Simulation summary

- a-InGaZnO4 (low density, 5.24 g/cc), Zn atom (bonded to 4 O at 1.95 to 2.07 Å), defect-free, quenched sample 1: LAK on r2SCAN geometries (remark: such values missed their lab check; a learned potential made the glass; the sign means little, as η is near 1) C_Q (e²qQ/h) of ⁶⁷Zn 16.4 MHz
- In-Ga-Zn oxide (amorphous, 1:3:2 metal atomic ratio), Zn atom (bonded to 4 O at 1.84 to 2.12 Å), defect-free, quenched sample 7: r2SCAN (remark: such values missed their lab check; a learned potential made the glass) C_Q (e²qQ/h) of ⁶⁷Zn -33.8 MHz, electric-field-gradient (EFG) asymmetry η 0.23
- In-Ga-Zn oxide (amorphous, 1:1:2 metal atomic ratio), Zn atom (bonded to 4 O; 3.84 Å from the defect) at interstitial H (charge -1; as H on metal; nearest metals Zn at 1.5 Å, In at 2.0 Å, In at 3.3 Å, Zn at 3.6 Å and In at 3.7 Å): HSE06 on r2SCAN geometries (remark: such values missed their lab check; a learned potential made the glass; usually not the lowest form at this charge; includes a lasting rearrangement of the glass) C_Q (e²qQ/h) of ⁶⁷Zn 19.5 MHz
- In-Ga-Zn oxide (amorphous, 5:1:6 metal atomic ratio), Zn atom (bonded to 4 O; 2.91 Å from the defect) at interstitial H (charge -1; as H on metal; nearest metals In at 1.9 Å, In at 2.0 Å, In at 2.2 Å, Zn at 2.9 Å and In at 3.5 Å): r2SCAN (remark: such values missed their lab check; a learned potential made the glass; usually not the lowest form at this charge; includes a lasting rearrangement of the glass) C_Q (e²qQ/h) of ⁶⁷Zn -10.3 MHz, electric-field-gradient (EFG) asymmetry η 0.61